Crystal  Symmetry  Case  Theory  Remark  Result
monoclinic HfO2  P21/c  Lu on Hf's site next to Zr on Hf's site, charge 0, spin 1/2, about C1 symmetry, nucleus: Hf with 7 O at 2.04 to 2.21 Å, 2.21 Å from the atom with the most spin  DD-PBE0 on HSE06 geometries  -  N↑ − N↓ in the atom's Voronoi cell -0.012 electrons
HfZrO4 (hafnium zirconate)  Pc  substitutional W on the Hf site adjacent to a Hf vacancy, polar orthorhombic phase, Hf and Zr in alternate (001) planes, charge -3, spin 1/2, about C1 symmetry, nucleus: Zr with 7 O at 2.03 to 2.26 Å, 3.42 Å from the atom with the most spin  r²SCAN on HSE06 geometries  -  N↑ − N↓ in the atom's Voronoi cell 0.010 electrons
β-gallium sesquioxide  -  substitutional Li on the Ga site adjacent to an interstitial H atom, charge 0, spin 1/2, on the Ga site with 4 O at a mean 1.84 Å, about C1 symmetry, nucleus: Ga with 4 O at 1.82 to 1.89 Å, 1.89 Å from the atom with the most spin  r²SCAN on HSE06 geometries  -  N↑ − N↓ in the atom's Voronoi cell -0.006 electrons
HfSiO4  I41/amd  F on O's site next to Y on Hf's site, charge +1, spin 1/2, about Cs symmetry, nucleus: F with 1 Si at 1.66 Å, 1 Y at 2.30 Å and 1 Hf at 2.51 Å, part of the defect, 4.33 Å from the atom with the most spin  PBEsol on HSE06 geometries  -  N↑ − N↓ in the atom's Voronoi cell 0.000 electrons
cubic Y2O3  Ia-3  F on O's site next to N on O's site, charge -1, spin 1/2, about C1 symmetry, nucleus: Y with 6 O at 2.28 to 2.34 Å, 3.84 Å from the atom with the most spin  HSE06 hybrid DFT  this charge is never the stable one  N↑ − N↓ in the atom's Voronoi cell 0.117 electrons; l = 0 projected spin population in the atom's PAW sphere 0.006 electrons; p-orbital spin population in the atom's PAW sphere 0.012 electrons; d-orbital spin population in the atom's PAW sphere 0.060 electrons; f component of the site's PAW-sphere spin magnetisation 0.002 electrons
4H-SiC  P63mc  B on Si's site next to Ge on Si's site, 4H polytype, charge 0, spin 1/2, on the hexagonal site of Si and the hexagonal site of Si, about C1 symmetry, nucleus: Si with 4 C at 1.86 to 1.89 Å, 1.86 Å from the atom with the most spin, the lower in isotropic coupling's size of 2 such  PBEsol on HSE06 geometries  -  N↑ − N↓ in the atom's Voronoi cell 0.008 electrons
B4 zinc monoxide  -  substitutional Ag on the Zn site adjacent to substitutional Mg on the Zn site, charge +1, spin 1, about C1 symmetry, nucleus: Ag with 4 O at 2.08 to 2.13 Å, part of the defect and with the most spin  DD-PBE0 on HSE06 geometries  -  N↑ − N↓ in the atom's Voronoi cell 0.604 electrons
bixbyite diindium trioxide  -  substitutional Ti on the In site adjacent to substitutional Zn on the In site, charge +1, spin 1/2, on the In site with 6 O at a mean 2.19 Å and the In site with 6 O at a mean 2.19 Å, about C1 symmetry, nucleus: Ti with 6 O at 1.88 to 2.16 Å, part of the defect, 5.7 Å from the atom with the most spin  r²SCAN on HSE06 geometries  a lower, rearranged state exists  N↑ − N↓ in the atom's Voronoi cell -0.001 electrons
diamond cubic elemental silicon  -  substitutional S adjacent to an interstitial H atom, charge 0, spin 1/2, about C3v symmetry, nucleus: Si with 4 Si at 2.35 to 2.37 Å, 3.81 Å from the atom with the most spin, mean of 6 alike  HSE06 hybrid DFT  the cell is far too small for this state  N↑ − N↓ in the atom's Voronoi cell 0.015 electrons; l = 0 projected spin population in the atom's PAW sphere 0.002 electrons; p-orbital spin population in the atom's PAW sphere 0.002 electrons; d-orbital spin population in the atom's PAW sphere 0.001 electrons
wurtzite gallium mononitride  P63mc  substitutional Mn on the Ga site adjacent to a N vacancy, charge -1, spin 2, about C1 symmetry, nucleus: Ga with 3 N at 1.96 to 2.00 Å, 2.82 Å from the atom with the most spin  PBEsol on HSE06 geometries  may be spin-contaminated  N↑ − N↓ in the atom's Voronoi cell -0.008 electrons
MgO (magnesium monoxide)  Fm-3m  substitutional N on the O site adjacent to substitutional Na on the Mg site, charge +1, spin 1/2, about Cs symmetry, nucleus: O with 6 Mg at 2.09 to 2.17 Å, 2.7 Å from the atom with the most spin, mean of 2 alike  r²SCAN on HSE06 geometries  this charge is never the stable one  N↑ − N↓ in the atom's Voronoi cell 0.031 electrons
monoclinic zirconium(IV) oxide  P21/c  substitutional Nb on the Zr site adjacent to an O vacancy, charge 0, spin 1/2, on the O site with 4 Zr at a mean 2.21 Å, about C1 symmetry, nucleus: Nb with 6 O at 2.04 to 2.26 Å, part of the defect and with the most spin  HSE06 hybrid DFT  -  N↑ − N↓ in the atom's Voronoi cell 0.795 electrons; l = 0 projected spin population in the atom's PAW sphere 0.007 electrons; p-orbital spin population in the atom's PAW sphere 0.008 electrons; d-orbital spin population in the atom's PAW sphere 0.727 electrons
A-lanthanum sesquioxide  -  substitutional Ge on the La site adjacent to an interstitial H atom, charge +1, spin 1/2, about Cs symmetry, nucleus: La with 7 O at 2.33 to 2.75 Å and 1 H at 2.88 Å, 4.03 Å from the atom with the most spin, mean of 2 alike  r²SCAN on HSE06 geometries  this charge is never the stable one  N↑ − N↓ in the atom's Voronoi cell 0.006 electrons
diamond-cubic germanium  Fd-3m  substitutional Pt, at the measured lattice, charge -1, spin 1/2, about Cs symmetry, nucleus: Ge with 4 Ge at 2.44 to 2.46 Å, 3.87 Å from the atom with the most spin, mean of 2 alike  r²SCAN on HSE06 geometries  sensitive to the k-mesh  N↑ − N↓ in the atom's Voronoi cell 0.022 electrons
rutile tin(IV) oxide  P42/mnm  substitutional F on the O site adjacent to substitutional N on the O site, charge +1, spin 1/2, about C2v symmetry, nucleus: F with 3 Sn at 2.16 to 2.24 Å, part of the defect, 2.66 Å from the atom with the most spin  PBEsol on HSE06 geometries  -  N↑ − N↓ in the atom's Voronoi cell -0.002 electrons
zinc-blende gallium monophosphide  F-43m  P vacancy adjacent to an interstitial H atom, charge +1, spin 1/2, about Cs symmetry, nucleus: Ga with 3 P at 2.31 to 2.32 Å, 4.03 Å from the atom with the most spin, mean of 2 alike  DD-PBE0 on HSE06 geometries  this charge is never the stable one  N↑ − N↓ in the atom's Voronoi cell 0.076 electrons
β-trisilicon tetranitride  P63/m  substitutional P on the Si site adjacent to substitutional Ti on the Si site, charge -2, spin 1/2, about C1 symmetry, nucleus: Si with 4 N at 1.67 to 1.77 Å, 2.96 Å from the atom with the most spin  r²SCAN on HSE06 geometries  -  N↑ − N↓ in the atom's Voronoi cell 0.005 electrons
wurtzite aluminium nitride  P63mc  substitutional Hf on the Al site adjacent to an Al vacancy, charge -1, spin 1/2, about C1 symmetry, nucleus: Al with 4 N at 1.87 to 1.90 Å, 1.87 Å from the atom with the most spin  DD-PBE0 on HSE06 geometries  -  N↑ − N↓ in the atom's Voronoi cell 0.000 electrons
ZrSiO4  I41/amd  La on Zr's site next to interstitial H, charge +1, spin 1/2, about C1 symmetry, nucleus: La with 8 O at 2.29 to 2.58 Å, part of the defect, 2.58 Å from the atom with the most spin  DD-PBE0 on HSE06 geometries  this charge is never the stable one  N↑ − N↓ in the atom's Voronoi cell 0.007 electrons
zinc-blende GaAs  F-43m  O on As's site next to Sn on Ga's site, charge +1, spin 1/2, about C3v symmetry, nucleus: Ga with 4 As at 2.44 to 2.47 Å, 4.15 Å from the atom with the most spin, mean of 3 alike  HSE06 hybrid DFT  this charge is never the stable one  N↑ − N↓ in the atom's Voronoi cell 0.021 electrons; l = 0 projected spin population in the atom's PAW sphere 0.002 electrons; p-orbital spin population in the atom's PAW sphere 0.013 electrons; d-orbital spin population in the atom's PAW sphere 0.004 electrons
α-aluminum(III) oxide  R-3c  substitutional Cl on the O site adjacent to substitutional Y on the Al site, charge +2, spin 1/2, about C1 symmetry, nucleus: Cl with 3 Al at 2.15 to 2.25 Å and 1 Y at 2.55 Å, part of the defect, 6.12 Å from the atom with the most spin  PBEsol on HSE06 geometries  -  N↑ − N↓ in the atom's Voronoi cell 0.007 electrons